With r²SCAN, we obtain for an In atom (bonded to 5 O at 2.07 to 2.18 Å) in In-Ga-Zn oxide (amorphous, 3:1:1 metal atomic ratio) (defect-free, quenched sample 5) (remark: such values missed their lab check, which had only other elements; a learned potential made the glass) a nuclear quadrupole interaction constant C_Q(¹¹⁵In) of 247 MHz and an asymmetry parameter of the nuclear quadrupole interaction of 0.56.